Simulation summary

When BeMg3S4 (I-42m) is calculated with LDA (remark: doubtful: it includes the strain energy of another functional's geometry), the formation energy is -1.4 eV per atom. When orthorhombic Hg3SSeTe (Imm2, #44) is calculated with LDA, the theoretical band gap is 0.0 eV.